Calculated properties

Compound & Space group & Theory & Net magnetic moment [μB/atom] \\
\hline
KAgTe & P4/nmm & r2SCAN+rVV10 & 0.0 \\
KNaS2O3 & P-3m1 & HSE06 & 0.0 \\
monoclinic BaZnB2O5 & C2 & r2SCAN+rVV10 & 0.0 \\
rhombohedral ScIn2Se2 & R-3m & r2SCAN+rVV10 & 0.0 \\
LiYC & Cmcm & r²SCAN & 0.0 \\
triclinic MgIn2Se4 (magnesium indium selenide) & P-1 & r²SCAN & 0.0 \\
rhombohedral NaInHfBr6 & R3 & r2SCAN+rVV10 & 0.0 \\
Na2LiI5 & C2/m & r2SCAN+rVV10 & 0.0 \\
CaNH & R3m & r2SCAN+rVV10 & 0.0 \\
rhombohedral Ag3TeBr & R3 & r2SCAN+rVV10 & 0.0 \\
tetragonal Pt3PbP & P4mm & GGA-PBEsol & 0.0 \\
orthorhombic MgInPS & Pmn2_1 & HSE06 & 0.0 \\
B2 indium monobismuthide & - & r2SCAN+rVV10 & 0.0 \\
SI2 & P42nm & r2SCANh & 0.0 \\
tetragonal CaIrGeSi2 & I4mm & r²SCAN & 0.0 \\
tetragonal NbOBr3 (niobium oxide tribromide) & P-42_1m & r2SCAN+D4 & 0.0 \\